DFT results

compound & symmetry & functional & calculated band gap E_g [eV] \\
\hline
monoclinic Ba4LaIr3O12 & C2/m & HSE06 & 1.32 \\
NiIr3Zn4 & I4/mmm & r2SCAN & 0.00 \\
rhombohedral Tl2Nb6VCl18 & R-3 & HSE06 & 1.29 \\
cubic VFeBeAl & F-43m & HSE06 & 0.73 \\
monoclinic Ba2LaWO6 & C2/m & HSE06 & 1.04 \\
monoclinic CeI2Br6 & C2/c & HSE06 & 1.17 \\
triclinic C15H14BrCuN3O2 & P-1 & HSE06 & 3.38 \\
Rb3SnBr6 & R-3 & HSE06 & 1.06 \\
C36H22F10 & P-1 & HSE06 & 2.00 \\
monoclinic CaMgAuGa & C2/m & r2SCAN & 0.00 \\
triclinic KNa2CuF8 & P-1 & r2SCAN & 0.47 \\
rhombohedral Ca3Ni2Pt7 & R-3m & r2SCAN & 0.00 \\
antifluorite K2O & - & HSE06 & 3.15 \\
monoclinic C4H11BBrF4N & P21/m & r2SCAN+rVV10 & 5.60 \\
CaZrO3 & Cmcm & HSE06 & 4.55 \\
tetragonal Ba2Sc2Ge2O & I4/mmm & r2SCAN+rVV10 & 0.00 \\
monoclinic MoAs2O7 & P21/c & HSE06 & 3.77 \\
tetragonal Rh3IrPt12 & P4/mmm & HSE06 & 0.00 \\
triclinic Fe4As5O13 & P-1 & HSE06 & 1.62 \\
tetragonal LaCeHgO2 & I4mm & r2SCAN & 0.00 \\
tetragonal RbK2SeF & P4/mmm & HSE06 & 3.13 \\
monoclinic PbFe2Cl8 & C2/m & HSE06 & 3.29 \\
orthorhombic FrVOF3 & Pbam & r2SCAN+U & 2.49 \\
hexagonal K3ZrIr2O9 & P63/mmc & HSE06 & 0.19 \\
K3Lu(PO4)2 & P-3 & HSE06 & 6.87 \\
cubic ZrCrNi4 & F-43m & r2SCAN & 0.00 \\
VNi6Ga & P4/mmm & r2SCAN & 0.00 \\
monoclinic (NH4)2SO3·H2O & P21/c & HSE06 & 6.27 \\
orthorhombic VWMo4 & Cmmm & r2SCAN & 0.00 \\
Sr2Cu(PO4)2 & C2/m & HSE06 & 4.19 \\
monoclinic LiInWF6 & C2/c & HSE06 & 2.10 \\
tetragonal Zr2MoZn & P4/mmm & r2SCAN & 0.00 \\